formula, symmetry, functional, volume [Å³ per atom]
LaTaNbRu3, I4/mmm, PET-OMat-S (machine-learned potential), 18.3